We ran r2SCAN+rVV10 on Tb-doped antipolar orthorhombic Pbca HfO₂ with 6.25% Tb on the cation sites and 1.56% charge-compensating O vacancies on the O sites (zero pressure, one Hf₃₀Tb₂O₆₃ SQS) and found that its effective coordination number of Tb is 6.9, its mean bond length at Tb sites is 2.303 Å, its effective coordination number of Hf is 6.7, its mean bond length at Hf sites is 2.128 Å, its effective coordination number of O is 3.4 and its mean bond length at O sites is 2.133 Å.
When Tb-doped antipolar orthorhombic Pbca ZrO₂ with 18.8% Tb on the cation sites and 4.69% charge-compensating O vacancies on the O sites (zero pressure, one Zr₂₆Tb₆O₆₁ SQS) is calculated with r2SCAN+rVV10 (remark: the antipolar phase is strongly distorted; a more distorted form of the stress-free antipolar phase is lower), the effective coordination number of Tb is 6.8, the mean bond length at Tb sites is 2.321 Å, the effective coordination number of Zr is 6.6, the mean bond length at Zr sites is 2.144 Å, the effective coordination number of O is 3.4 and the mean bond length at O sites is 2.166 Å.